* FeCuZn (space group Pbcm): r2SCAN mean Bader atomic volume of iron 12.2 Å^3, mean Bader atomic volume of copper 12.2 Å^3, mean Bader atomic volume of zinc 12.3 Å^3